Calculated properties

Q: What does LAK on r2SCAN geometries give for an O atom (bonded to 3 In and 1 Ga; 2.79 Å from the defect) at an O vacancy holding one H (charge +1; as H on metal; the missing O was bonded to 2 In and 1 Ga; nearest metals Ga at 1.9 Å, In at 2.1 Å, In at 2.2 Å, In at 3.4 Å and In at 3.6 Å) in amorphous In-Ga oxide (In:Ga = 2:1) (remark: such values missed their lab check; a learned potential made the glass)?
A: The quadrupole coupling C_Q of ¹⁷O is -2.80 MHz.